Calculated properties

CdZnGeSe4 (I-4), uniaxial ε_[100] = +2.4%, ε⊥ = 0 / DFT-r2SCAN (remark: doubtful) / orientationally averaged electronic relative permittivity εr,∞: 6.893 / isotropically averaged refractive index n(λ → ∞): 2.625
CdZn4S2Te3 (Cm) / DFT-PBEsol (remark: doubtful) / orientationally averaged electronic relative permittivity εr,∞: 8.123 / isotropically averaged refractive index n(λ → ∞): 2.850
NaLi2AcP2 (P-3m1), biaxial ε∥ = -4.5%, (0001) plane / r2SCAN+D3(BJ) (remark: doubtful) / orientationally averaged electronic relative permittivity εr,∞: 9.025 / isotropically averaged refractive index n(λ → ∞): 3.004
Cs2K2ZnAs2 (R-3m) / DFT-PBEsol (remark: doubtful) / orientationally averaged electronic relative permittivity εr,∞: 5.362 / isotropically averaged refractive index n(λ → ∞): 2.316
Ca2SnF8 (C2/m), +2.25% shear strain between [010] and [001] / r2SCAN+D3(BJ) / orientationally averaged electronic relative permittivity εr,∞: 2.166 / isotropically averaged refractive index n(λ → ∞): 1.472
CsI2 (C2/m) / HLE16 / orientationally averaged electronic relative permittivity εr,∞: 3.751 / isotropically averaged refractive index n(λ → ∞): 1.937
Cs2PoI6 (I4/m), biaxial ε∥ = +4.5%, (001) plane / DFT-PBEsol / orientationally averaged electronic relative permittivity εr,∞: 5.294 / isotropically averaged refractive index n(λ → ∞): 2.301 / Δn (ne − no): 0.029
AgTlI4 (I-4), at 3 GPa / EV93 (remark: doubtful) / orientationally averaged electronic relative permittivity εr,∞: 6.526 / isotropically averaged refractive index n(λ → ∞): 2.555
CsO (Cmce) / r2SCAN+D3(BJ)-ATM / orientationally averaged electronic relative permittivity εr,∞: 3.052 / isotropically averaged refractive index n(λ → ∞): 1.747
K2TeI6 (Fm-3m) / EV93 / orientationally averaged electronic relative permittivity εr,∞: 4.859 / isotropically averaged refractive index n(λ → ∞): 2.204 / Δn (ne − no): 0.000
SrCdO2 (Pnma) / DFT-PBEsol (remark: doubtful) / orientationally averaged electronic relative permittivity εr,∞: 5.172 / isotropically averaged refractive index n(λ → ∞): 2.274
ordered CdAs0.25P1.75 (P2) / DFT-PBEsol (remark: doubtful) / orientationally averaged electronic relative permittivity εr,∞: 12.27 / isotropically averaged refractive index n(λ → ∞): 3.503
Cs3TeO4F (P-43m), -1.5% biaxial strain in the (111) plane / DFT-r2SCAN / orientationally averaged electronic relative permittivity εr,∞: 2.486 / isotropically averaged refractive index n(λ → ∞): 1.577 / Δn (ne − no): -0.001
CsRbLi2I4 (Imm2), biaxial ε∥ = +2%, (100) plane / DFT-PBEsol / orientationally averaged electronic relative permittivity εr,∞: 3.160 / isotropically averaged refractive index n(λ → ∞): 1.778
CdZn4SSe4 (I-4m2) / r2SCAN+D3(BJ) / orientationally averaged electronic relative permittivity εr,∞: 6.278 / isotropically averaged refractive index n(λ → ∞): 2.506
InGa5P6 (P3m1) / DFT-PBEsol (remark: doubtful) / orientationally averaged electronic relative permittivity εr,∞: 10.54 / isotropically averaged refractive index n(λ → ∞): 3.246